Calculated properties

| Compound | Symmetry | System | Method | Remark | Elastic strain energy [meV per atom] |
|---|---|---|---|---|---|
| SrNiAuCd | R3m | biaxially strained by +3% in the (11-20) plane | DFT (PBEsol) | doubtful | 7.996 |